Q: What does vdW-DF2 give for Si(nPr)(OMe)3 adsorbed on bare β-Mo2N(001) (molecularly adsorbed at 0.69 per nm²) (remark: the surface is metastable, as it has a lower form)?
A: The min. d(Si–N), adsorbate Si to surface N is 1.80 Å.

Q: What does vdW-DF2 give for SiH4 on unpassivated ZrN(100) (molecularly adsorbed at 0.73 per nm²)?
A: The min. d(Si–N), adsorbate Si to surface N is 1.77 Å.

Q: What does rev-vdW-DF2 give for SiF2 on NH-covered TiN(111) (θ = 1 ML NH, next-layer N sites) (molecularly adsorbed at 1.08 per nm²) (remark: an idealized termination)?
A: The min. d(Si–N), adsorbate Si to surface N is 1.72 Å.

Q: What does r²SCAN+rVV10 give for SiH2Cl2 on amorphous Si3N4 (4.3 NH2 and 4.3 NH per nm²) (molecularly adsorbed at 0.86 per nm²) (remark: one small patch, and a learned potential made the glass; the surface is metastable, as it has a lower form)?
A: The min. d(Si–N), adsorbate Si to surface N is 2.06 Å, the shortest H-bond distance r(H···Cl), surface N-H donor is 2.46 Å, the largest change in Si–Cl bond distance upon adsorption is 0.185 Å and the largest change in Si–H bond distance upon adsorption is -0.005 Å.